Computed values

Task: estimate the CHGNet 0.3.0+D3(BJ) (machine-learned potential) result for gamma-nitrogen (N) (P = 3 GPa).
Answer: atomic volume 14.7 Å^3/atom

Task: estimate the PBEsol result for Cd2In2O5 (R3m).
Answer: Hill-averaged shear modulus G_H 26.63 GPa, Young's modulus E in the Hill approximation 74.83 GPa, elastic constant C11 175.9 GPa, elastic constant C12 133.6 GPa, elastic constant C13 92.72 GPa and elastic constant C33 194.7 GPa

Task: estimate the HSE12s result for Fe3InSn2 (P6/mmm) (remark: not the ground state; doubtful; without LO-TO splitting).
Answer: ω_max(Γ) 244 1/cm

Task: estimate the PBEsol result for Ga2Se2Te (I41md) (-0.5% uniaxial strain along [001]).
Answer: calculated minimum vertical band gap 1.730 eV

Q: What does GFN1-xTB (tight binding) give for V3C2N (C2/m)?
A: The max. Γ phonon freq. (computed cell) is 518.8 1/cm.

Q: What does PBEsol give for ordered Cs2ZnSn0.5Si0.5 (Amm2) (remark: without LO-TO splitting)?
A: The ω_max(Γ) is 333 1/cm.

Task: estimate the HSEsol result for CsAcF4 (P4/mmm).
Answer: calculated E_gap 8.01 eV

Q: What does vdW-DF give for L12 CoPt3 (remark: without LO-TO splitting)?
A: The ω_max(Γ) is 172 1/cm.

Task: estimate the HSE12 result for Sr3Ag2Zn (P2/m).
Answer: atomic volume 31.1 Å^3/atom

Task: estimate the PBEsol result for Ti2Se3 (R-3c) ((0001)-plane biaxial strain: +0.5%) (remark: without LO-TO splitting).
Answer: ω_max(Γ) 309 1/cm

Task: estimate the MACE-MPA-0 (machine-learned potential) result for Mg2Hg2ZnS5 (R3m).
Answer: atomic volume 24.1 Å^3/atom

Q: What does r2SCAN give for Ga2AlAs3 (C2221)?
A: The volumetric mass density is 4.748 g/cm³, the mean nearest-neighbour distance is 2.455 Å, the lattice constant a is 5.670 Å, the b lattice parameter is 17.02 Å, the cell parameter along the c axis is 5.672 Å and the As-site bond length averaged over the 4 nearest neighbours is 2.456 Å.

Task: estimate the MACE-MPA-0 (machine-learned potential) result for YHf2NbO8 (I-4) (remark: doubtful: the cell is unstable against strain in DFT).
Answer: elastic constant C11 321.9 GPa, elastic constant C12 108.8 GPa, elastic constant C13 90.85 GPa, elastic constant C33 275.6 GPa and elastic constant C44 25.36 GPa

Q: What does rVV10 give for HfSeTe (P3m1) (+3% biaxial strain in the (0001) plane) (remark: without LO-TO splitting)?
A: The ω_max(Γ) is 178 1/cm.

Task: estimate the MACE-MPA-0+D3(BJ) (machine-learned potential) result for MgGa4O7 (C2/c).
Answer: formation energy from the elements -2.22 eV/atom

Task: estimate the PET-OMAD-S (machine-learned potential) result for Ca4LaYSe6 (C2/m).
Answer: transverse wave speed c_T in a polycrystalline solid 2.490 km/s and θ_D from the mean sound velocity 281.8 K

Q: What does PET-OMat-S (machine-learned potential) give for Ba2CaPbSe4 (P2/m)?
A: The Hill-averaged shear modulus G_H is 23.30 GPa, the Young's modulus E in the Hill approximation is 58.60 GPa, the Hill-averaged Poisson ratio is 0.258, the longitudinal wave speed c_L in a polycrystal is 3.663 km/s, the transverse wave speed c_T in a polycrystalline solid is 2.093 km/s and the θ_D from the mean sound velocity is 216.6 K.

Q: What does HSE06 give for NaFeO6Cl (P312)?
A: The formation energy from the elements is -0.31 eV/atom.

Task: estimate the SOGGA result for ordered Ta0.5Nb0.5As0.5P0.5 (Pc) ((010)-plane biaxial strain: +1%).
Answer: lowest ω_opt(Γ) (< 0 if imaginary) 115.8 1/cm

Task: estimate the LDA result for In3P2Sb (P3m1) (remark: doubtful: it includes the strain energy of another functional's geometry).
Answer: formation energy from the elements -0.12 eV/atom

Q: What does PBEsol give for K2SCl4IBr (I4)?
A: The formation energy from the elements is -1.00 eV/atom.

Task: estimate the PBEsol result for TaW4Mo (Cmm2).
Answer: calculated E_gap 0.00 eV

Q: What does LDA give for GeSi6C (R3m) (P = 5 GPa)?
A: The atomic volume is 17.0 Å^3/atom.

Q: What does PBEsol give for ZnPb2SnTe4 (P2/m)?
A: The atomic volume is 30.0 Å^3/atom.